| Compound | Symmetry | System | Method | Remark | Result | experiment |
|---|---|---|---|---|---|---|
| dinickel boride | I4/mcm | point defect Al_B, 6.25% Al doping | HSE | - | D(E) averaged from about 0.4 eV below to about 0.4 eV above E_F 0.380 states/eV per atom | - |
| ScTi7In2C4P2 | P3m1 | middle dopant pair | r2SCAN+SOC | doubtful: it includes the strain energy of another functional's geometry | E(pair) − E(isolated defects) 0.304 eV | - |
| Cd2Zn2Se3Te(11-20) | R3m | film thickness 8.4 Å | GGA-PBEsol | - | CBM depth below vacuum 4.10 eV | - |
| SrZn2Sb2O8 | P-3 | - | r²SCAN | doubtful | direction-averaged hole mass m_h (harmonic mean) 5.317 m₀ | - |
| PtAgF6 | R-3 | - | MS1 | - | D(E) averaged from about 0.4 eV below to about 0.4 eV above E_F 0.689 states/eV per atom | - |
| Ca6SiGeN6 | R3 | - | PET-OMAD-S (machine-learned potential) | - | Voigt–Reuss–Hill shear modulus 69.64 GPa; VRH-averaged elastic modulus E 167.9 GPa; Γ-point frequency of the computational cell's topmost phonon branch 729.5 cm⁻¹; alloy formation enthalpy from the R-3 parent compounds Ca3GeN3 and Ca3SiN3 -4.989 meV atom⁻¹; Hill-averaged Poisson ratio 0.205; longitudinal wave speed c_L in a polycrystal 7.585 km s⁻¹ | - |
| HfGe | Cmcm | (100) surface, 9.3 Å film | GGA-PBEsol | doubtful | D(E) averaged from about 0.2 eV below to about 0.2 eV above E_F 0.649 states/eV per atom | - |
| Ag5Al | P4/mmm | point defect Va_Al⁰, in the silver-rich limit, using a cell of 24 atoms | r2SCAN+D3(BJ)-ATM | doubtful | E_f 0.72 eV | - |
| Na2ScCrSe4 | P2/m | point defect Cd_Cr, sublattice concentration 1/4 | r2SCAN+rVV10 | doubtful: the moment doesn't fit the electron count, so bands are partly filled on this k-mesh | net spin magnetic moment per cell 8.444 Bohr magnetons; largest local spin magnetic moment μ_spin 3.080 Bohr magnetons | - |
| ZrCuSi | Pnma | - | TASK | - | D(E) averaged from about 0.4 eV below to about 0.4 eV above E_F 0.379 states/eV per atom | - |
| Co3Zn | P-6m2 | - | HSE | - | computed E_gap 0.00 eV | - |
| BaRhPdBi2 | P2_1/m | - | optB88-vdW | doubtful: it includes the strain energy of another functional's geometry | E_f -0.47 eV atom⁻¹ | - |
| sodium bisulfide | R3m | point defect P_S, sublattice concentration 1/12 | HSE | - | computed largest eigenvalue gap in the neighborhood of the Fermi level 2.812 eV; computed energy gap between occupied and unoccupied states 0.000 eV; net spin magnetic moment per cell 1 Bohr magnetons; largest local spin magnetic moment μ_spin 0.370 Bohr magnetons | - |
| Ni3In | Pm-3m | point defect Mn_Ni, 8.33% Mn doping | HISS | - | D(E) averaged from about 0.4 eV below to about 0.4 eV above E_F 0.358 states/eV per atom; spin polarisation near the Fermi level -23.04 %; net spin magnetic moment per cell 8.472 Bohr magnetons; largest local spin magnetic moment μ_spin 4.220 Bohr magnetons | - |
| Nb2WSi3C6 | P3m1 | point defect Va_Si⁰ (site 1 of 3), 48 atoms per supercell | GGA-PBEsol | - | D(E) averaged from about 0.4 eV below to about 0.4 eV above E_F 0.314 states/eV per atom | - |
| B8 baria(10-10) | - | film thickness 16.2 Å | r²SCAN | - | ionization potential (IP) 1.81 eV | BaO (Fm-3m): ionisation energy 5 eV (photoemission threshold) |